First-principles data

Compound, Symmetry, System, Functional, Remark, Result
GaN, F-43m, "(111) lamella of four hexagonal-stacked layers, both interfaces combined", PBEsol on r2SCAN geometries, not checked against measurements, fault energy -86.3 mJ/m²
TaIr₃, Pm-3m, "(111) SESF, same fault vector 1/3[-1-12] applied at two adjacent planes in turn", LDA on r2SCAN geometries, the same calculation in r2SCAN missed its lab check, fault energy 41.7 mJ/m²
BAs, F-43m, "antiphase boundary on (110), after sliding sideways from the ideal structure, with 2×10²⁰ free electrons per cm³", PBEsol on r2SCAN geometries, not checked against measurements, fault energy 260 mJ/m²
Mo, Im-3m, "coherent twin boundary with (112) as the twin plane, stretched by 3% perpendicular to the plane, with the work term for that constant stress included", RPBE on r2SCAN geometries, not checked against measurements, fault energy 455 mJ/m²
ZnO, P63mc, "I1 stacking fault on (0001), with 2×10²⁰ free holes per cm³", DFT (r2SCAN), not checked against measurements, fault energy 34.0 mJ/m²
GaSb, F-43m, "coherent twin boundary on (111), a rotation twin, under 3% compressive strain along the plane's normal, counting the work against that constant stress", LDA on r2SCAN geometries, not checked against measurements, fault energy 27.7 mJ/m²
SiC, F-43m, (111) intrinsic stacking fault, PBEsol on r2SCAN geometries, -, fault energy -1.9 mJ/m²
AlSb, F-43m, "(111) intrinsic stacking fault, at a hole carrier density nh of 2×10^20 cm^-3", LDA on r2SCAN geometries, not checked against measurements, fault energy 22.2 mJ/m²
BP, F-43m, "(111) lamella of four hexagonal-stacked layers, both interfaces combined", PBEsol on r2SCAN geometries, not checked against measurements, fault energy 117 mJ/m²
Rh, Fm-3m, "coherent twin boundary with (111) as the twin plane, 2% biaxial tensile strain in the plane", RPBE on r2SCAN geometries, not checked against measurements, fault energy 73.7 mJ/m²
intrinsic (111) stacking fault in a random A1-type Al₀.₉₁₇Li₀.₀₈₃ solid solution, -, segregation-free, PBEsol on r2SCAN geometries, the same calculation in r2SCAN missed its lab check, fault energy 128 mJ/m²
InP, F-43m, "coherent twin boundary with (111) as the twin plane, rotational twin", r2SCAN with an RPA correction, not checked against measurements, fault energy 8.0 mJ/m²
BeSe, F-43m, "(111) lamella of four hexagonal-stacked layers, both interfaces combined", DFT (r2SCAN), not checked against measurements, fault energy 80.5 mJ/m²; fault energy before relaxation 84.8 mJ/m²
TiAl, P4/mmm, "superlattice intrinsic stacking fault on (111), with a shift of 1/6[11-2], under 2% tensile biaxial strain in the plane", DFT (r2SCAN), "this method missed its lab check; a lower, probably false magnetic state was set aside", fault energy 178 mJ/m²
BeO, P6₃mc, "(0001) I1 intrinsic stacking fault, 2% biaxial tensile strain in the plane", LDA on r2SCAN geometries, not checked against measurements, fault energy 44.0 mJ/m²
V, Im-3m, "coherent twin boundary with (112) as the twin plane, offset in-plane from the ideal structure, biaxially tensile-strained by 2% parallel to the plane", DFT (r2SCAN), "not checked against measurements; a lower, probably false magnetic state was set aside", fault energy 205 mJ/m²